Simulation summary

hydroxylated monoclinic ZrO2(-111), with 4.5 bridging OH per nm², surface Zr atom (bonded to 6 O; 1.4 Å below the adsorbate-free surface's top heavy atom) beside the adsorbed product of the step O-H* + O-Hf(C5H5)(NMe2)2* → (O)2Hf(C5H5)(NMe2)* + HNMe2 (earlier: HfCp(NMe2)3 binds at O-H and loses NMe2 as HNMe2), coverage 0.75 per nm² / HSE06 ΔSCF on r²SCAN+rVV10 geometries (remark: its lab check passed, but had no case like this; the product may have lower forms; less sure for a transition metal in a compound) / core-level Zr 3d5/2 binding-energy shift (relative to the substrate's own line): 0.35 eV